Simulation summary

Task: estimate the r2SCAN result for the terbium platinum chromium telluride Tb₂Pt₃Cr₃Te₆ [P3̄m1].
Answer: atomic volume 24 Å^3/atom

Q: What does r2SCAN+U give for the manganese gold oxide Mn₂Au₂O₅ [P1̄]?
A: The atomic volume is 12 Å^3/atom.

Task: estimate the r2SCAN result for NaMg2 [Fd-3m].
Answer: atomic volume 28 Å^3/atom

Q: What does r2SCAN give for Au2ScRuO6 [P-1]?
A: The atomic volume is 17 Å^3/atom.